YIrSi3 (I4mm, no. 107) by HSE → D(E) averaged from about 0.2 eV below to about 0.2 eV above E_F 0.218 states/eV per atom
tetragonal PdO (P4_2/mmc, no. 131), neutral Li interstitial (Li_i), 32-atom cell, O-rich by vdW-DF2 (remark: doubtful: it includes the strain energy of another functional's geometry) → formation enthalpy -0.21 eV